HSE06 predicts that Li₃Ti₃Ir₃SnSi₂ (Imm2) (remark: doubtful: it includes the strain energy of another functional's geometry) has an energy relative to the composition-weighted average of LiTiIrSn and LiTiIrSi in their F4̄3m forms of 13.96 meV/atom.